Calculated properties

Pb2 S3 Sn1 (space group I4/mmm), +1.5% uniaxial deformation along [001]
functional: DFT (PBE)
remark: doubtful: the gap is so narrow that the bands may be crossed or inverted
calculated band gap: 0.1 eV

Cs2 Pt3 S2 Se2 (space group Fmm2), -3% uniaxial deformation along [100]
functional: HSE06@PBE
calculated band gap: 2.4 eV

Ag2VNbO6 (space group Fm-3m), on the lattice of Na2VNbO6
functional: B3LYP
calculated band gap: 1.8 eV

Mo1 Se2, ultrathin sheet
functional: hybrid DFT (HSE06)
calculated band gap: 2.2 eV

C15 Laves phase BaPd2 (space group Fd-3m)
functional: DFT (PBE)
calculated band gap: 0.0 eV

Ge1 O3 Sn1 (space group Amm2)
functional: DFT (LDA)
calculated band gap: 1.4 eV

Al4 Co1 Ni3 (space group R-3m), (0001) plane strained biaxially by -1.5%
functional: DFT (PBEsol)
calculated band gap: 0.0 eV

Hf2 O8 Si1 Zr1 (space group I-4m2), (001) plane strained biaxially by -1.5%
functional: hybrid DFT (HSE06)
calculated band gap: 5.8 eV

B20 MnSi (space group P2_13), under uniaxial strain of +2.4% in the [110] direction, other dimensions fixed
functional: DFT (PBEsol)
calculated band gap: 0.0 eV
experiment: unstrained MnSi (P213): band gap 0 eV (a metal, no gap)

Mo1 Nb3 S8 (space group Cm)
functional: DFT (PBE)
calculated band gap: 0.0 eV

ordered Cd0.5Zn0.5C2N2S2 (space group I-4), under uniaxial strain of +2.4% in the [001] direction, other dimensions fixed
functional: HSE06@PBE
calculated band gap: 4.8 eV

ordered HgGaS0.5Se1.5, ultrathin sheet, using the In2Ga2SSe3 cell parameters
functional: hybrid DFT (HSE06)
calculated band gap: 0.0 eV